r²SCAN predicts that V_Ge near the interface of a pseudomorphic Si$_{0.75}$Ge$_{0.25}$ epilayer on Si(001) (at a depth of 7.6 Å in the Si$_{0.75}$Ge$_{0.25}$ from interface 1, with 2 Ge + 2 Si as nearest neighbors) (remark: one site in one model; one charge is only metastable; the same calculation in HSE06 missed its lab check) has an E$_{t}$ − E$_{v}$ (+2/+1), Si$_{0.75}$Ge$_{0.25}$ of -0.27 eV and an E$_{t}$ − E$_{v}$ (+1/0), Si$_{0.75}$Ge$_{0.25}$ of -0.17 eV.
HISS gives near-interface V_O, SiO$_{2}$ on Si-strained Si$_{0.75}$Ge$_{0.25}$(001) (d = 2.7 Å from interface 1 into a-SiO$_{2}$, local coordination 2 × Si) (remark: one site in one model; one charge is only metastable; not converged with the cell's size; the same calculation in HSE06 missed its lab check) an E$_{t}$ − E$_{v}$ (+2/+1), Si$_{0.75}$Ge$_{0.25}$ of -0.53 eV and an E$_{t}$ − E$_{v}$ (+2/0), Si$_{0.75}$Ge$_{0.25}$ of -1.74 eV.
HISS gives interstitial hydrogen close to the interface of a HfO$_{2}$/SiO$_{2}$ bilayer on (001)-oriented Si$_{0.75}$Ge$_{0.25}$ biaxially strained to the Si lattice constant (0.7 Å into the amorphous SiO2 from interface 4, the lower (001) face of Si0.75Ge0.25 against SiO2, bonded to 1 O at charge +1, bonded to 1 Si at charge -1) (remark: one site in one model; one charge is only metastable; the defect moves or rebonds away from this site; its depth differs with its charge; the same calculation in HSE06 missed its lab check) an E$_{t}$ − E$_{v}$ (+1/0), Si$_{0.75}$Ge$_{0.25}$ of 1.40 eV.